DFT results

Crystal, Method, Remark, log10(k_f/s⁻¹) at 200 °C, log10(k_f/s⁻¹) at 300 °C, log10(k_f/s⁻¹) at 400 °C, Base-10 logarithm of the per-site reverse rate constant in s⁻¹ at 300 °C and unit coverages, Reactive sticking coefficient at 300 °C (log10)
the reaction HN(CH3)2* → N(CH3)2* + H* on Ni-terminated δ-Ni2Si(100) (axes b < a < c), harmonic transition-state theory on rev-vdW-DF2, this method missed its lab check on barriers, -1.3, 1.1, 2.8, 3.4, -3.1
BHCl2(ads) → BHCl(ads) + Cl(ads) on the Cu(111) surface, harmonic transition-state theory on rev-vdW-DF2, this method missed its lab check on barriers, 10.6, 11.0, 11.3, 9.7, -0.2